Calculated properties

When As3Mg2Ni10P (C2) is calculated with HSE03, the D(E) averaged from about 0.4 eV below to about 0.4 eV above E_F is 0.437 states/eV per atom.

We ran HSE06 on Cu4PdTa (F-43m) (remark: doubtful: the average over energy may be far from the value at the Fermi level itself, and can even change the other way) and found that its D(E) averaged from about 0.4 eV below to about 0.4 eV above E_F is 0.366 states/eV per atom.

When C9Mo8Sr (R3m) (pair in the close arrangement) is calculated with HSE12, the D(E) averaged from about 0.4 eV below to about 0.4 eV above E_F is 0.249 states/eV per atom.

We ran PBEsol on Ag_Ir (site 1 of 3) in Ir4La2Sb3Sc (C222) (substituted fraction x = 1/12) and found that its D(E) averaged from about 0.4 eV below to about 0.4 eV above E_F is 0.616 states/eV per atom.

We ran TM on neutral Pd_Bi in Ag2BiPd5 (C2/m) (supercell size: 32 atoms) and found that its D(E) averaged from about 0.4 eV below to about 0.4 eV above E_F is 0.712 states/eV per atom.

We ran BEEF-vdW on a neutral Be-on-Ta antisite in Be17Ta2 (R-3m) (38-atom cell) and found that its D(E) averaged from about 0.4 eV below to about 0.4 eV above E_F is 0.156 states/eV per atom.

We ran PBEsol on RhPt2 (I41/amd) and found that its D(E) averaged from about 0.4 eV below to about 0.4 eV above E_F is 1.586 states/eV per atom.

When Nb_Ta in FeTa (Pm-3m) (substituted fraction x = 1/16) is calculated with PBEsol, the D(E) averaged from about 0.4 eV below to about 0.4 eV above E_F is 0.828 states/eV per atom, the spin polarisation in the vicinity of the Fermi level is 56.05 %, the net spin magnetic moment per cell is 14.26 μ_B and the largest atomic spin magnetic moment is 1.118 μ_B.